Computed values

crystal  symmetry  theory  result
Ca8CoPt  Fm-3m  MACE-MPA-0 (machine-learned potential)  transverse speed of sound in a polycrystal 2.240 km/s; elastic Debye temperature 225.6 K
CsBi2F7 (cesium bismuth fluoride)  Cmmm, orthorhombic  SOGGA  transverse speed of sound in a polycrystal 1.748 km/s; elastic Debye temperature 217.4 K
SnHfGe2O8  Cmm2, orthorhombic  PBEsol  transverse speed of sound in a polycrystal 3.878 km/s; elastic Debye temperature 580.8 K
Zn2Ag4Si2Se3S5  P1, triclinic  PBEsol  transverse speed of sound in a polycrystal 2.034 km/s; elastic Debye temperature 245.8 K; hole mass (harmonic mean over directions) 0.583 m_e
V3Mn  Cmmm  PBEsol  transverse speed of sound in a polycrystal 3.295 km/s; elastic Debye temperature 479.1 K
Ba5MgS6 (barium magnesium sulfide)  C2/m, monoclinic  PBEsol  transverse speed of sound in a polycrystal 2.368 km/s; elastic Debye temperature 254.8 K
ordered Cs0.5Rb0.5S  Imm2, orthorhombic  PBEsol  transverse speed of sound in a polycrystal 1.238 km/s; elastic Debye temperature 122.7 K
BAl2P2As  P3m1  PBEsol  transverse speed of sound in a polycrystal 4.084 km/s; elastic Debye temperature 514.3 K